Computed values

zircon-type HfSiO4, Ag dopant on a Hf site (Ag_{Hf}) by r²SCAN (remark: this charge state isn't settled) => d_min(Ag–O), q = -2 2.17 Å, Δr(Ag) from the lattice site, q = -2 0.00 Å, d_min(Ag–O), q = -3 2.27 Å, Δr(Ag) from the lattice site, q = -3 0.00 Å
hydroxylated monoclinic ZrO2(001) (7.5 nm⁻² bridging OH), etch step *Zr + *OH + HF(g) + NH3(g) → *Zr-F + H2O(g) + NH3(g) (HF turning OH into H2O, with NH3 as the proton's relay), computational cell spanning 1.07 nm² in the surface plane by HSE06-D3(BJ)//r2SCAN+rVV10 (remark: not checked against measurements; other bonds change too) => reaction energy ΔE at the most favourable site found (isolated reactants to isolated products) -0.42 eV
hydroxylated α-Al2O3(0001) surface with 15.3 bridging OH groups per nm², band of the torsion of CH3 bonded to Al (one mode per cell) at the reacting site after the step O-SiMe3* + Al2Me6 → O-Al2Me5* + SiMe4 (earlier: SiMe3(NMe2) binds at O-H and loses NMe2 as HNMe2), cell covering 1.4 square nanometres by PBEsol (remark: not checked against measurements; the product may have lower forms; less sure, as it couples to atoms that were held) => IR band intensity per simulation cell (electric field along the surface normal) 4.6 km/mol
Cl-substituted 2H-WS2 (P63/mmc, 6.25% of the S sublattice, 2.3×10²¹ dopants/cm³), bulk layered, fixed cell of the undoped crystal (r2SCAN+rVV10), periodic neutral dopants, 3m site, SOC excluded by HSE06 on r2SCAN+rVV10 geometries (remark: this method missed its lab check; another form is close in energy, and other methods may prefer it) => calculated doping-induced band gap change between the host-like band edges -0.238 eV